First-principles data

| formula | space group | case | method | remark | result |
|---|---|---|---|---|---|
| amorphous In-Ga-Zn oxide (In:Ga:Zn = 2:1:2) | - | O atom (neighbours Zn at 1.95 Å (which has 4 O), Ga at 2.07 Å (5 O), In at 2.21 Å (6 O), In at 2.29 Å (6 O); 3.53 Å from the defect) at an O vacancy holding one H (charge +1; as H on metal; the missing O was bonded to 2 Ga and 1 Zn; nearest metals Ga at 1.7 Å, Zn at 2.1 Å, Ga at 2.8 Å, Zn at 2.9 Å and In at 3.4 Å) | HSE06 on r²SCAN geometries | such values missed their lab check; a learned potential made the glass; includes a lasting rearrangement of the glass | quadrupole coupling C_Q of ¹⁷O -2.25 MHz; field-gradient asymmetry η 0.44 |
| NH3 adsorbed on the (111) face of iridium already covered with 1.9 cyclopentadienyl ligands per square nanometer | - | 1.61 nm² cell | rev-vdW-DF2 | this method missed its lab check on clean surfaces; the layer has a lower arrangement that the search missed | adsorption energy (negative if bound) -0.97 eV |
| Hf(NH)F4* → Hf(NH)F3* + F* on Hf/N-terminated HfN(100) | - | - | RPBE//rev-vdW-DF2 | this method puts whole depositions too far uphill | reaction energy (each species adsorbed separately) 0.51 eV |
| transition state of the gas-phase oxidative addition RhCp + HF → RhHCpF | - | singlet path | ωB97X-D3(BJ) | - | magnitude of the imaginary frequency 952 cm-1; total Hirshfeld charge on the first reactant's atoms 0.21 e |
| TaCl5 on hydroxylated β-Ga2O3(010) with 5.8 μ1-OH and 5.8 bridging OH per nm² | - | coverage 0.73 per nm², intact | rev-vdW-DF2//r²SCAN+rVV10 | not checked against measurements; a bond of the surface opens | adsorption energy (negative if bound) -1.81 eV |
| molybdenum vacancy close to the a-HfO2/ML-MoS2 interface | - | 3.0 Å into the monolayer MoS2 from interface 1, at a site bonded to 6 S | HISS | one site in one model; includes a wider rearrangement of the stack; the carrier is trapped on other atoms nearby; not converged with the cell's size; the same calculation in HSE06 missed its lab check | transition level above valence band of monolayer MoS2 (+3/+2) 0.74 eV; transition level above valence band of monolayer MoS2 (+2/+1) 0.83 eV; transition level above valence band of monolayer MoS2 (+1/0) 1.29 eV; transition level above valence band of monolayer MoS2 (0/-2) 1.64 eV |
| clean monoclinic ZrO2(-111) surface | - | surface O atom (bonded to 3 Zr, and to Si of the adsorbate; 0.4 Å below the adsorbate-free surface's top heavy atom) beside intact adsorbed SiHCl3, coverage 0.75 per nm² | r²SCAN+rVV10 | at best metastable, as a reacted form is lower | shortest bond length O-Zr 2.28 Å; longest bond length O-Zr 2.44 Å; bond length O-Si (to the adsorbate) 1.70 Å |
| baddeleyite-type HfO2 | - | pair made of Ca on the Hf site and interstitial Li, charge 0, spin 1/2, about C1 symmetry, nucleus: Hf with 7 O at 2.07 to 2.17 Å, 2.07 Å from the atom with the most spin | HSE | this charge is never the stable one; the isotropic part lacks core polarization | principal ¹⁷⁷Hf hyperfine value (smallest in size) -20.4 MHz; principal ¹⁷⁷Hf hyperfine value (middle in size) -22.6 MHz; principal ¹⁷⁷Hf hyperfine value (largest in size) -23.4 MHz |
| gas-phase protolysis TiCpCl3 + HCl → TiCl4 + CpH | - | - | transition-state theory with Eckart tunneling on CCSD(T)//ωB97X-D3(BJ) | the same calculation in ωB97M-V missed its lab check on rates; its basis overbinds saddles with such heavy atoms, so the barrier is probably too low | log10 of the rate constant in cm³ molecule⁻¹ s⁻¹ (100 °C, high-pressure limit) -36.1; log10 of the rate constant in cm³ molecule⁻¹ s⁻¹ (200 °C, high-pressure limit) -31.4; log10 of the rate constant in cm³ molecule⁻¹ s⁻¹ (300 °C, high-pressure limit) -28.3; log10 of the rate constant in cm³ molecule⁻¹ s⁻¹ (400 °C, high-pressure limit) -26.1 |
| Cu2O(111) (clean surface) | - | C atom (in C11H19O2; bonded to 4 C; one of 2 alike) of reacted 2,2,6,6-tetramethyl-3,5-heptanedione (enol) (split into C11H19O2 (on Cu) and H (on O)), coverage 0.81 per nm² | PBEsol ΔSCF on r²SCAN+rVV10 geometries | not checked against measurements; another termination may be more stable; the surface is metastable, as it has a lower form; includes a rearrangement of the slab; other products may be lower | core-level C 1s binding-energy shift (relative to C bonded to 4 C in gaseous Hthd, a mean over 2 such atoms) -0.31 eV |
| CHOH adsorbed on Ru(10-15) precovered with trimethylenemethane at 2.2 per nm² | - | 1.35 nm² cell, tmm: trimethylenemethane | rev-vdW-DF2 | the layer rearranges into a lower form than its reference; the layer has a lower arrangement that the search missed; the search may have missed a lower arrangement of the layer | net Bader charge on the adsorbate -0.32 e; work function change on adsorption 0.10 eV; highest harmonic wavenumber of the adsorbate 3287 cm-1 |
| 4H-SiC | - | Cr on the C site, 4H polytype, quasi-cubic (k) C site, neutral, 2 unpaired electrons, Cr relaxed off the site, like an interstitial beside a vacancy | GGA-PBEsol | from a small supercell, whose images affect the defect strongly | distance from Cr to Si (the 4th nearest Si among the neighbors of Cr and of its starting site) 2.73 Å; stretching force constant between Cr and Si (the 4th nearest Si among the neighbors of Cr and of its starting site) -1.0 eV/Å² |
| underdense amorphous InGaZnO4 of density 5.53 g/cm³ | - | O atom (neighbours Zn at 1.95 Å (which has 4 O), In at 2.17 Å (3 O), In at 2.19 Å (5 O), In at 2.25 Å (5 O); 2.82 Å from the defect) at an O vacancy holding one H (charge 0; as H on metal; the missing O was bonded to 4 In; nearest metals In at 2.2 Å, In at 2.3 Å, In at 2.6 Å, In at 2.7 Å and Ga at 3.6 Å) | r²SCAN | a learned potential made the glass; this form is never the stable one in HSE06 | net s spin on the atom (in its PAW sphere) 0.010 electrons; net p spin on the atom (in its PAW sphere) 0.092 electrons |
| Ta at the coincidence interface of Cu(111) with Ta-terminated trigonal Ta2N(0001) | - | one solute atom per 0.72 nm², matched at 13:9 surface cells, rotated by 13.9°, Ta2N strained by -1.2% and -1.2% | r²SCAN | not checked against measurements; an idealized interface, with no sites tried inside the Ta2N | segregation energy from a substitutional site in bulk Cu (negative if bound) (most stable site) -0.71 eV |
| a free-standing (001) film of 6 cation layers cut from tetragonal (P42/nmc) Hf0.5Zr0.5O2 | - | indexed on a 3.6 × 3.6 × 5.2 Å cell, Hf and Zr in alternate planes, with 2 × (O replaced by 2 F) on each face per 26 Å² cell | HSE06 on r²SCAN+rVV10 geometries | not checked against measurements; it may have no barrier to the lower form; only metastable | surface energy (mean of both faces, relative to the crystal and free HF and H2O at 0 K) -0.84 J/m2; energy relative to the bulk monoclinic (P21/c) phase and free HF and H2O at 0 K -99.1 meV per cation |
| BeTe | F-43m | (111) cleavage | r²SCAN | this method missed its lab check; may depend on the slab's thickness; leaves out plastic flow and lattice trapping | Griffith mode-I fracture toughness (lowest over the crack front's directions) 0.371 MPa m^0.5; Griffith mode-I fracture toughness (highest over the crack front's directions) 0.373 MPa m^0.5 |
| the reaction CH3CH2CH3* → CH3CH2CH2* + H* on Co/Si-terminated CoSi2(110) | - | - | r²SCAN+rVV10//rev-vdW-DF2 | the same calculation in rev-vdW-DF2 missed its lab check | activation barrier from the adsorbed reactant 1.00 eV; energy of the transition state relative to the gas-phase reactant 0.58 eV |
| CH3 adsorbed on Si-terminated PtSi(011) (axes b < a < c) precovered with 4.4 PF3 per nm² | - | 1.58 nm² cell | rev-vdW-DF2 | the layer rearranges into a lower form than its reference; an adsorbed state may be short-lived; the search may have missed a lower arrangement of the layer | net Bader charge on the adsorbate -0.59 e; work function change on adsorption -0.13 eV; highest harmonic wavenumber of the adsorbate 3068 cm-1 |
| a-InGaO (In:Ga = 1:2) | - | O atom (bonded to 2 In and 2 Ga; 3.86 Å from the defect) at an O vacancy (charge +2; the missing O was bonded to 1 In and 2 Ga; nearest metals Ga at 1.7 Å, Ga at 2.0 Å, In at 2.5 Å, Ga at 3.0 Å and Ga at 3.0 Å) | LAK on r²SCAN geometries | such values missed their lab check; a learned potential made the glass; the sign means little, as η is near 1 | quadrupole coupling C_Q of ¹⁷O 3.27 MHz |
| gaseous WOCl4(thf)⁻ | - | doublet, anion of: tetrachlorooxo(tetrahydrofuran)tungsten | ωB97X-D3(BJ) | - | largest Cl-W-O angle 100 degrees; O-W-O angle 180 degrees |
| Zr2Al2O7 in the amorphous state | - | one triplet O2 molecule, at one cell's lowest site, centred 1.73 Å from the nearest atom of the undisturbed glass, closest contact O to O 2.46 Å, at rest | r²SCAN+rVV10 | a learned potential made the glass; bonds of the glass change; the search can miss sites where the gas takes an electron or reacts | Bader charge of the molecule -0.20 e; share of the free molecule's spin that stays on it 0.89; bond length in the molecule 1.234 Å; largest displacement of an atom of the glass 0.93 Å; strain energy of the glass 0.51 eV |
| polar Pca2₁ ZrO2 with cation-site fractions of 6.25% Ge and 6.25% Sn | - | stress-free, one quasi-random Zr28Ge2Sn2O64 cell, uniform polarization reversal with oxygen crossing the cation planes, through Pbcm | DFT-LDA | the same calculation in r2SCAN+rVV10 missed its lab check; real films switch at far lower fields | intrinsic coercive field from the path's steepest slope (forward) 15.9 MV/cm; intrinsic coercive field from the path's steepest slope (backward) 16.5 MV/cm |
| a-InZnO (In:Zn = 1:5) | - | In atom (bonded to 6 O; 3.84 Å from the defect) at interstitial H (charge +1; as a hydroxyl; nearest metals Zn at 2.4 Å, Zn at 2.4 Å, Zn at 2.5 Å, Zn at 2.6 Å and Zn at 2.7 Å) | r²SCAN | not checked against measurements; a learned potential made the glass; includes a lasting rearrangement of the glass; without the cell's charged background, about 0.2 eV higher per unit of positive charge; with the core hole its sign may differ | initial-state In 1s binding-energy shift (relative to its element's mean in the defect-free film) -0.50 eV; initial-state In 1s binding-energy shift (relative to the same atom without the defect) 0.04 eV |
| perovskite BaTiO3 with 1 K for Ba and 1 Ta for Ti per 8 formula units | - | one quasi-random cell, stress-free, space group Cm, pseudocubic axes a ≤ b ≤ c | DFT-LDA | the same calculation in PBEsol on the r2SCAN+rVV10 structure missed its lab check | optical permittivity along a 6.06; optical permittivity along b 6.06; optical permittivity along c 6.05 |